| Crystal | Symmetry | System | Method | Remark | Result | measured |
|---|---|---|---|---|---|---|
| Nb6PdAu | Pm-3 | - | r²SCAN+rVV10 | - | energy of formation -0.15 eV per atom | - |
| AgBiF4 | R-3m | - | r2SCAN | - | energy of formation -2.08 eV per atom | - |
| CaTeF6 | P1 | gap: HSE06, wavelength: 589, thickness: 500 | r²SCAN+rVV10 with independent particles and HSE06's gap, where absorption reaches 1 per μm | by direct transitions alone, 0.28 eV above the indirect gap | photon energy at which absorption reaches 1 per μm 6.81 eV | - |
| LiTbTe2 | I41/amd | - | r²SCAN+rVV10 | - | density 6.05 g/cm³; energy above competing phases 24 meV/atom | - |
| KCaBi | P4/nmm | - | r²SCAN+rVV10, at 300 K with vibrations | - | volume at 300 K with vibrations by r2SCAN 40.90 Å³ per atom | - |
| CaSnAs | P4/nmm | - | r2SCAN | - | phonon-limited resistivity at 300 K along the best direction 23.60 μΩ cm; ratio of the highest to the lowest resistivity by direction 5.71; phonon-limited resistivity at 77 K by Ziman's formula in r2SCAN 6.62 μΩ cm; rise of the phonon-limited resistivity with temperature at 300 K in r2SCAN 0.35 % per K; Drude lifetime of the electrons at 300 K in r2SCAN 8.0 fs; plasma energy in r2SCAN 4.33 eV | - |
| CoSbTe | P21/c | - | HSE06 | - | calculated band gap 0.00 eV | - |
| Li2NiIn | F-43m | - | r2SCAN | - | volume 14.6 Å³ per atom | - |
| HfZr2Sb3 | Cmcm | - | r2SCAN | - | density 8.56 g/cm³; energy above competing phases -8 meV/atom; cohesive energy 4.99 eV/atom; states at Fermi level 0.63 per eV per atom | - |
| IrBe3 | P63/mmc | - | r2SCAN | - | density 9.58 g/cm³; cohesive energy 5.08 eV/atom; states at Fermi level 0.26 per eV per atom | - |
| K3Tl3As2 | R32 | - | r²SCAN+rVV10 | - | density 4.92 g/cm³; energy above competing phases 111 meV/atom; cohesive energy 2.25 eV/atom | - |
| Al3PS3 | Pm | - | HSE06 | - | calculated least direct gap 2.85 eV | - |
| Ba2SrZr2O7 | I4/mmm | - | r2SCAN | - | calculated band gap 3.81 eV | - |
| NiAs-type titanium arsenide | P63/mmc | - | r²SCAN, for the best-conducting or the mean polarisation | - | energy of the lowest plasmon for the best-conducting or the mean polarisation 19.81 eV | - |
| Cd3Sb2Se6 | I-43m | - | r²SCAN+rVV10 | - | energy of formation -0.49 eV per atom | - |
| SnBr2 (tin(II) bromide) | Pnna | - | r²SCAN+rVV10 | - | density 4.62 g/cm³; energy above competing phases 86 meV/atom; cohesive energy 2.89 eV/atom | SnBr2 (Pnma): density = 4.923 g/cm³, cohesive energy = 2.71 eV per atom (heats of formation) |
| InCrF4 | P4/mmm | - | r2SCAN | - | density 4.35 g/cm³; energy above competing phases 52 meV/atom; cohesive energy 4.21 eV/atom | - |
| Sr2IrNbO6 | I4/m | - | r²SCAN+rVV10 | - | lowest optical vibration -41 cm⁻¹; highest vibration at Γ, with the longitudinal shift 825 cm⁻¹ | - |
| Na2TiO3 | P21/c | - | r2SCAN | - | density 2.96 g/cm³; energy above competing phases 11 meV/atom; cohesive energy 5.21 eV/atom | Na2TiO3 (phase not stated): density = 3.19 g/cm³ |
| Dy2O2Te (dysprosium oxytelluride) | I4/mmm | - | perturbation theory (PBEsol) | - | electronic permittivity, as AMSET was given it 7.3 | - |
| Hg2ICl | I4mm | - | r²SCAN+D4 | - | density 7.24 g/cm³; energy above competing phases 12 meV/atom | - |
| BaNbO2N | Pmc21 | - | r2SCAN | - | mean electron mass 1.13 electron masses | - |
| Fe2PdCu | I4/mmm | - | r2SCAN | - | volume 12.8 Å³ per atom | - |
| Li2SnO3 | C2/c | - | evGW0 from r²SCAN | - | least direct gap by evGW0 5.73 eV | - |